Calculated properties

1. 4H-SiC, Co(Si) center, 4H polytype, charge -1, spin 2, on the hexagonal site of Si, about Cs symmetry, nucleus: Co with 4 C at 1.98 to 2.00 Å, part of the defect and with the most spin: DFT-HSE06 (remark: not checked against measurements; the ground state is unsure; rough, as it's sensitive to the k-mesh) e²Qq/h (⁵⁹Co) 185 MHz, electric field gradient asymmetry parameter 0.00
2. diamond cubic Si (space group Fd-3m), Co(Si) center, charge 0, spin 1/2, about C3v symmetry, nucleus: Co with 4 Si at 2.31 to 2.33 Å, part of the defect and with the most spin: DFT-HSE06 (remark: not checked against measurements; not fully relaxed; may be spin-contaminated) e²Qq/h (⁵⁹Co) -59.5 MHz, electric field gradient asymmetry parameter 0.00
3. beta-Ga₂O₃, Co(Ga) center, charge -1, spin 3/2, on the Ga site with 6 O at a mean 2.00 Å, about Cs symmetry, nucleus: Co with 6 O at 2.00 to 2.18 Å, part of the defect and with the most spin: PBEsol on HSE06 geometries (remark: not checked against measurements) e²Qq/h (⁵⁹Co) -110 MHz